DFT results

Q: What does r2SCAN with semicore states give for an O atom (bonded to 1 In, 1 Ga and 1 Zn at 1.82 to 2.11 Å) in amorphous form of InGaZnO4 (melt-quench model no. 4, without defects) (remark: such values missed their lab check; a learned potential made the glass)?
A: The C_Q(¹⁷O) is 5.63 MHz.